DFT results

Ca8Co (Fm-3m) | r2SCAN meta-GGA | ΔE$_f$: 0.1 eV per atom
cubic Kr (Im-3m, #229) | r²SCAN+D3(BJ) | V/N: 47 Å^3/atom